| Formula | Symmetry | experiment | Functional | Remark | Computed E_gap [eV] |
|---|---|---|---|---|---|
| TlHoTe4 | P4/nbm, tetragonal | - | HSE06 hybrid DFT | 4f levels left out | 0.51 |
| Bi2S6O21 | P-1, triclinic | - | r2SCANh | - | 5.86 |
| Ca5(PO4)3 | P63/m, hexagonal | - | HSE06 hybrid DFT | - | 0.00 |
| CuNbO3 | C2/m, monoclinic | band gap 2.0 eV (monoclinic) | r2SCAN+U | - | 1.73 |
| CuAl2PSe2 | I-4m2 | - | HSE06 hybrid DFT | - | 2.08 |
| ordered ZnSe0.2S0.8 | I-4m2, tetragonal | - | HSE06 hybrid DFT | - | 3.11 |
| ordered Ga0.5Al0.5Sb | I-42d, tetragonal | - | HSE06 hybrid DFT | - | 1.39 |
| Hf4C3N | R-3m, rhombohedral | - | r2SCAN meta-GGA | - | 0.00 |